Q: What does DFT (r2SCAN) give for Al3O6V [Cm, no. 8] (remark: doubtful: the cell and its end members may not have kept one structure)?
A: The mixing enthalpy with respect to C2/m Al2O3 and C2/m V2O3 is 17.22 meV/atom.